Simulation summary

ScPS4 (P-1) (-2.25% biaxial strain in the (001) plane) was studied in rMS-RPBEl, where its effective mass of electrons equals 1.04 m0.

C9Fe3O9Te2 (P-1) (at 0.5 GPa) was studied in DFT (LDA) (remark: doubtful), where its direction-averaged hole mass mh (harmonic mean) equals 3.926 m0.

Within CHGNet 0.3.0 (machine-learned potential), CuNpOSb (P4/nmm) (+5.4% shear deformation between [110] and [001]) (remark: doubtful: it relaxed to a cell whose proportions differ from the given one's by over 8%) is found to have an energy relative to the unstrained structure of 2.292 meV atom⁻¹ and a shear stress τ of 0.742 GPa.

Cd3Mg2Te5 (R3m) (+2.4% biaxial strain in the (0001) plane, other dimensions held) was studied in DFT (r2SCAN), where its mean distance to the closest neighbouring atom equals 2.852 Å, its shortest Te–neighbor distance in the first coordination shell equals 2.825 Å and its distance from Te to its farthest first-shell neighbor equals 2.884 Å.

Within DFT (PBEsol), As₄Ga₅InP₂ (Pm) (biaxially strained by -1.2% in the (001) plane) is found to have a direction-averaged hole mass mh (harmonic mean) of 0.113 m0, an energy relative to the unstrained structure of 3.314 meV atom⁻¹ and an average of the two in-plane principal stresses (tension taken as positive) of -1.994 GPa.

Within DFT (PBEsol), delafossite CuInO2 (R-3m) (-1.5% uniaxial strain along [1-100], other dimensions held) (remark: doubtful) is found to have a mean clamped-ion dielectric constant of 5.501 and a static refractive index n(0) averaged over directions of 2.345.

CoSnO₃ (cobalt metastannate) (R3̄) was studied in DFT (r2SCAN), where its atomic volume equals 11.4 A^3/atom.

SrN6 (P21/m) (+0.5% uniaxial strain along [100]) was studied in DFT (r2SCAN), where its median of the optical transition energies equals 6.174 eV, its energy relative to the unstrained structure equals 0.037 meV atom⁻¹ and its stress along the uniaxial loading direction (positive for tension) equals 0.360 GPa.

Within DFT (r2SCAN), ZnSe (zinc selenide) (R3m) (biaxially strained by +1.5% in the (0001) plane) is found to have a direction-averaged hole mass mh (harmonic mean) of 0.303 m0, an energy relative to the unstrained structure of 3.994 meV atom⁻¹ and an average of the two in-plane principal stresses (tension taken as positive) of 1.919 GPa. When unstrained ZnSe (F-43m) is measured, the hole mass is 0.6 m_e (density-of-states).

NbW3S3Se5 (P3m1) (+2% biaxial strain in the (0001) plane) was studied in HSE06+D3(BJ), where its calculated E_gap equals 0.00 eV.

Within optB88-vdW, O (Cmme) is found to have a calculated minimum vertical band gap of 0.813 eV.

CuINi₂O₆ (R3) was studied in DFT (PBEsol) (remark: doubtful: the cells may be in different spin or electronic states, so their differences needn't come from the stated change), where its atomic volume equals 10.4 A^3/atom.

Within MACE-MPA-0 (machine-learned potential), F₆MoNi (R3̄) (-1.2% strain applied along the [0001] axis) is found to have an atomic volume of 14.2 A^3/atom.

Within hybrid DFT (HSE06), CsKNaSb (P3̄m1) is found to have a calculated E_gap of 1.09 eV.

Al₃Fe₅ (Im3̄m) was studied in HSEsol, where its net spin moment equals 1.60 Bohr magnetons per atom.

Within MACE-MPA-0 (machine-learned potential), Ni₂Ru₃ (R3̄m) is found to have a compression modulus of 250 GPa.